First-principles data

According to rev-vdW-DF2, the transition state for diffusion of B into the N-terminated ε-TaN(10-11) surface (1.2 B atoms/nm², between its most stable site up to 2.15 Å deep and that 2.15 to 4.3 Å deep) (remark: rough, as the saddle is mainly a motion of other atoms; the saddle leads to a state with a displaced host atom) has a B vibrational frequency (lower of two transverse modes, frozen lattice) of 728 cm^-1 and a higher of the two B vibrational frequencies perpendicular to the path (host atoms fixed) of 904 cm^-1.